Simulation summary

Calculations on MoW₂O₉ (No. 65) (-1.5% uniaxial strain along [001]) with r2SCAN yield a unit-cell edge length a of 7.391 Å, a cell parameter along the b axis of 12.79 Å, a lattice parameter c of 3.738 Å, a ρ of 5.711 g/cc, a mean nearest-neighbour (NN) spacing of 1.885 Å and a shortest Mo nearest-neighbour distance of 1.869 Å. Calculations on RbPbI₂Br (No. 47) (at 4 GPa) with LDA yield a unit-cell edge length a of 3.968 Å, a cell parameter along the b axis of 5.472 Å, a lattice parameter c of 8.056 Å, a ρ of 5.946 g/cc, a mean nearest-neighbour (NN) spacing of 3.080 Å and a shortest Rb nearest-neighbour distance of 3.773 Å. With LDA, we obtain for 33R-carborundum (No. 160) a unit-cell edge length a of 3.067 Å, a lattice parameter c of 82.77 Å, a ρ of 3.259 g/cc, a mean nearest-neighbour (NN) spacing of 1.878 Å and a closest interatomic contact involving silicon of 1.877 Å. Measurements on it find a = 3.08, c = 83.1 Å (33R). Measurements on SiC (phase not stated) find a density of 3.22 g/cm³ (whisker). With r2SCAN, we obtain for rhombohedral gallium(III) fluoride a unit-cell edge length a of 4.927 Å and a ρ of 4.563 g/cc. Experiment gives GaF3 (R-3c) a = 5, c = 12.97 Å (VF3 type) and a density of 4.47 g/cm³ (rhombohedral). With PBE, we obtain for Al3GaN4 (P3m1) a unit-cell edge length a of 3.150 Å, a lattice parameter c of 20.32 Å, a ρ of 3.931 g/cc, a mean nearest-neighbour (NN) spacing of 1.914 Å, a shortest N nearest-neighbour distance of 1.909 Å and a longest N–neighbour distance in the first coordination sphere of 1.988 Å. Calculations on WN (tungsten mononitride) (No. 194) (+2.25% uniaxial strain along [1-100]) with PBE yield a unit-cell edge length a of 2.899 Å, a lattice parameter c of 11.54 Å, a ρ of 15.87 g/cc, a mean nearest-neighbour (NN) spacing of 2.177 Å, a shortest W nearest-neighbour distance of 2.157 Å and a longest W–neighbour distance in the first coordination sphere of 2.244 Å. When unstrained WN (hexagonal, P-6m2) is measured, the density is 15940 kg/m³, or 15.94 g/cm³. Calculations on RuAl₂ (No. 139) (at 15 GPa) with PBEsol yield a unit-cell edge length a of 3.054 Å, a lattice parameter c of 8.224 Å, a ρ of 6.711 g/cc, a mean nearest-neighbour (NN) spacing of 2.532 Å, a shortest Al nearest-neighbour distance of 2.532 Å and a longest Al–neighbour distance in the first coordination sphere of 3.054 Å. In the lab, RuAl2 (Fddd) at ambient pressure shows a density of 6.206 g/cm³ (X-ray). With r2SCAN, we obtain for ZnGeN₂ (zinc germanium dinitride) (No. 46) (at 10 GPa) a unit-cell edge length a of 5.467 Å, a cell parameter along the b axis of 6.743 Å, a lattice parameter c of 5.179 Å, a ρ of 5.776 g/cc, a mean nearest-neighbour (NN) spacing of 1.826 Å and a shortest Zn nearest-neighbour distance of 1.898 Å.